First-principles data

When CHF₃ on the (101) face of low-cristobalite SiO₂ bearing 4.9 single silanol groups per nm² (coverage 0.61 per nm², intact) is calculated with r2SCAN+rVV10, the shortest H···F hydrogen-bond distance (surface O-H donor) is 2.15 Å, the largest change in carbon-fluorine bond length on adsorption is 0.013 Å and the largest change in carbon-hydrogen bond length on adsorption is -0.003 Å.